DFT results

[r2SCAN] Mg4HgS5 [#160]: ε(0) = 8.2
[r2SCAN+U] SrLaCrO4 [#107], at 300 K: lattice heat conductivity = 6.0 W m-1 K-1, kL (no isotope scattering) = 6.0 W m-1 K-1, lattice thermal conductivity of a polycrystal with 100 nm grains = 4.0 W m-1 K-1, lattice contribution to the thermal diffusivity = 2.4 mm²/s, volumetric specific heat at constant volume = 2.54 MJ/(m³ K), specific-heat-weighted anharmonic phonon linewidth in percent of frequency = 3.0
[r2SCAN+rVV10] Ba3Mg2As4 [#12], at 300 K: third- to second-order force ratio F3/F2 in percent at classical thermal displacements = 20, percent of heat-carrying phonon scattering due to four-phonon processes = 9, percentage of κ_lat carried by phonon coherences = 4
[r2SCAN+SOC] Rb2PdI2Br4 [#139], electron carriers (remark: The undoped crystal's own electrons and holes change the coefficient by 10 μV/K or more up to 10¹⁹ per cm³ at 600 K and up to 10¹⁹ at 900 K, and the second set's often at heavier doping and lower temperature too. Those values hang on the gap, and on giving electrons and holes the same relaxation time. r2SCAN usually makes a gap too narrow. HSE06 gives these bands a gap of 0.85 eV): Seebeck coefficient S at T = 300 K and doping concentration 1e+18 cm⁻³ = -392 uV/K, Seebeck coefficient S at T = 300 K and doping concentration 1e+19 cm⁻³ = -206 uV/K, Seebeck coefficient S at T = 300 K and doping concentration 1e+20 cm⁻³ = -81 uV/K, Seebeck coefficient S at T = 300 K and doping concentration 1e+21 cm⁻³ = -22 uV/K